According to r²SCAN, Ca4RhAg (space group P4/mmm) has a volume-normalized absorption cross section of a small nanosphere in water (400–700 nm) of 34 μm²/μm³ and a volume-normalized absorption cross section of a small nanosphere in water (700–1350 nm) of 4.7 μm²/μm³.
At the r²SCAN level, MgZr2Pd2 (space group No. 127) shows a volume-normalized absorption cross section of a small nanosphere in water (400–700 nm) of 16 μm²/μm³ and a volume-normalized absorption cross section of a small nanosphere in water (700–1350 nm) of 5.4 μm²/μm³.
At the r²SCAN level, Pt12CuZn3 (space group P4/mmm) shows a volume-normalized absorption cross section of a small nanosphere in water (400–700 nm) of 15 μm²/μm³ and a volume-normalized absorption cross section of a small nanosphere in water (700–1350 nm) of 3.1 μm²/μm³.
According to r²SCAN, Sc2Au2Sn (space group No. 127) has a volume-normalized absorption cross section of a small nanosphere in water (400–700 nm) of 15 μm²/μm³ and a volume-normalized absorption cross section of a small nanosphere in water (700–1350 nm) of 3.9 μm²/μm³.
According to r2SCAN+rVV10, La2AgSe (space group No. 63) has a volume-normalized absorption cross section of a small nanosphere in water (400–700 nm) of 32 μm²/μm³ and a volume-normalized absorption cross section of a small nanosphere in water (700–1350 nm) of 9.2 μm²/μm³.
According to r²SCAN, MnPd2Cu (space group No. 139) has a volume-normalized absorption cross section of a small nanosphere in water (400–700 nm) of 12 μm²/μm³ and a volume-normalized absorption cross section of a small nanosphere in water (700–1350 nm) of 5.5 μm²/μm³.
According to r2SCAN+rVV10, CuInPoSe (space group No. 24) has a volume-normalized absorption cross section of a small nanosphere in water (400–700 nm) of 11 μm²/μm³ and a volume-normalized absorption cross section of a small nanosphere in water (700–1350 nm) of 3.7 μm²/μm³.
According to r²SCAN, Co3Ga (space group No. 71) has a volume-normalized absorption cross section of a small nanosphere in water (400–700 nm) of 20 μm²/μm³ and a volume-normalized absorption cross section of a small nanosphere in water (700–1350 nm) of 5.0 μm²/μm³.
At the r²SCAN level, SrAu2Ga2 (space group No. 139) shows a volume-normalized absorption cross section of a small nanosphere in water (400–700 nm) of 29 μm²/μm³ and a volume-normalized absorption cross section of a small nanosphere in water (700–1350 nm) of 4.5 μm²/μm³.
At the r²SCAN level, Ca2Cu4ZnSi3 (space group P-4m2) shows a volume-normalized absorption cross section of a small nanosphere in water (400–700 nm) of 27 μm²/μm³ and a volume-normalized absorption cross section of a small nanosphere in water (700–1350 nm) of 5.5 μm²/μm³.
At the r2SCAN+rVV10 level, SrAgTe2Se4 (space group No. 121) shows a volume-normalized absorption cross section of a small nanosphere in water (400–700 nm) of 30 μm²/μm³ and a volume-normalized absorption cross section of a small nanosphere in water (700–1350 nm) of 9.0 μm²/μm³.
According to r²SCAN, RhCu5Zn6 (space group No. 65) has a volume-normalized absorption cross section of a small nanosphere in water (400–700 nm) of 23 μm²/μm³ and a volume-normalized absorption cross section of a small nanosphere in water (700–1350 nm) of 2.2 μm²/μm³.
At the r²SCAN level, Sr3Ni4Sn4 (space group No. 217) shows a volume-normalized absorption cross section of a small nanosphere in water (400–700 nm) of 19 μm²/μm³ and a volume-normalized absorption cross section of a small nanosphere in water (700–1350 nm) of 5.2 μm²/μm³.
At the r²SCAN level, SmCo4B (space group P6/mmm) shows a volume-normalized absorption cross section of a small nanosphere in water (400–700 nm) of 15 μm²/μm³ and a volume-normalized absorption cross section of a small nanosphere in water (700–1350 nm) of 4.3 μm²/μm³.
According to r2SCAN+rVV10, Y6Sb3As2Se (space group No. 12) has a volume-normalized absorption cross section of a small nanosphere in water (400–700 nm) of 11 μm²/μm³ and a volume-normalized absorption cross section of a small nanosphere in water (700–1350 nm) of 4.0 μm²/μm³.
According to r²SCAN, MgZrAgZn (space group No. 216) has a volume-normalized absorption cross section of a small nanosphere in water (400–700 nm) of 23 μm²/μm³ and a volume-normalized absorption cross section of a small nanosphere in water (700–1350 nm) of 5.6 μm²/μm³.